r²SCAN predicts that an ordered alloy with Si on 1 of 8 N sites in AlN (P63mc) (wurtzite structure, neutral Al8N7Si cell of symmetry P3m1, in tension along [0001], other stresses relaxed) (remark: not checked against measurements; run without spin, though a magnetic state lies lower at the highest stress; earlier instabilities weren't tested) has an ideal strength in tension (first peak of the true stress vs. strain curve) of 25.5 GPa, an engineering strain corresponding to the ideal tensile strength of 10.4 % and a relative change in theoretical tensile strength σth vs. the pure host of -40.2 %. r²SCAN gives an ordered alloy with Mg substituting for 1 of 16 Si atoms in Si (Fd-3m) (charge-neutral Si15Mg cell with F-43m symmetry, under [111] uniaxial tensile stress, remaining stresses zero) (remark: not checked against measurements; earlier instabilities weren't tested) an ideal strength in tension (first peak of the true stress vs. strain curve) of 15.7 GPa, an engineering strain corresponding to the ideal tensile strength of 17.5 % and a relative change in theoretical tensile strength σth vs. the pure host of -26.4 %.